DFT results

Calculations on Au3Sb [Pnma] with r2SCAN yield a mean Au Bader volume of 20.6 Å^3 and a mean Sb Bader volume of 21.4 Å^3. Calculations on ZrPd6In5 [Immm] with r2SCAN yield a mean Zr Bader volume of 13.2 Å^3, a mean Pd Bader volume of 19.0 Å^3 and a mean In Bader volume of 16.9 Å^3. With r2SCAN+rVV10, we obtain for C22H4F8O2 [P-1] a mean C Bader volume of 8.7 Å^3, a mean H Bader volume of 5.1 Å^3, a mean O Bader volume of 16.3 Å^3 and a mean F Bader volume of 15.3 Å^3. With r2SCAN, we obtain for Ba2Ag3AlSn4 [P-4m2] a mean Ba Bader volume of 27.8 Å^3, a mean Ag Bader volume of 24.4 Å^3, a mean Al Bader volume of 16.7 Å^3 and a mean Sn Bader volume of 30.3 Å^3.